(101) surface of α-cristobalite SiO₂ with 4.9 Q³ silanols/nm², band of the O-H stretch of OH bonded to Hf (the higher in wavenumber of 2 such; one mode per cell) at the reacting site after the step Hf-O-H* + SiCl4 → Hf-O-SiCl3* + HCl (earlier: HfCl4 binds at O-H and loses Cl as HCl, then H2O replaces the grafted group's Cl with OH, releasing HCl (three times)), simulation cell of 1.6 nm² | rev-vdW-DF2 (remark: the product may have lower forms) | average length of the stretching bonds: 0.969 Å
hydroxylated m-HfO₂(1̄11) surface (OH coverage: 2.3 nm⁻² terminal, 2.3 nm⁻² bridging), band of the symmetric C-H stretch of CH3 bonded to C (one mode per cell) at the reacting site after the step OH* + EtSH → SEt* + H2O, simulation cell of 1.3 nm² | rev-vdW-DF2 (remark: the product may have lower forms) | average length of the stretching bonds: 1.103 Å
Si (001) (2×1 phase, H-capped elsewhere), band of the Ge-Si stretch of SiH3 bonded to Ge (2 modes per cell) at the reacting site after the step Si2H6(g) → SiH3* + SiH3* (at the two atoms of one dimer (bare Ge and bare Ge)), simulation cell of 2.4 nm² | rev-vdW-DF2 (remark: the product may have lower forms) | average length of the stretching bonds: 2.388 Å
β-Si3N4(0001) with 6.0 NH2 and 6.0 NH per nm², band of the N-H stretch of weakly hydrogen-bonded NH bonded to two Si (2 modes per cell) at the reacting site before the step N-H* + Si(nPr)Cl3 → N-Si(nPr)Cl2* + HCl, 1.5 nm² cell | DFT-PBEsol | average length of the stretching bonds: 1.040 Å
4H-SiC(112̄0) slab with H atoms on the remaining surface sites, band of the Si-H stretch of SiH bonded to three C (mixed with the Si-H stretch of SiH3 bonded to C; the lower in wavenumber of 2 such; 2 modes per cell) at the reacting site after the step SiH4(g) → SiH3* + H* (at two bonded surface atoms (bare Si and bare C)), simulation cell of 1.1 nm² | r2SCAN+rVV10 (remark: the product may have lower forms) | average length of the stretching bonds: 1.489 Å | Cartesian interatomic force constant along the bond: 15.5 eV/Å² | relative weight of the specified vibration in the band: 75 %
hydroxylated α-Al2O3(0001), with 15.3 bridging OH per nm², band of the Hf-O stretch of O bonded to C and Hf (mixed with the motion of the slab's own bonds; one mode per cell) at the reacting site after the step O-H* + Hf(OMe)4 → O-Hf(OMe)3* + MeOH, 1.4 nm² cell | rev-vdW-DF2 (remark: the product may have lower forms) | average length of the stretching bonds: 2.025 Å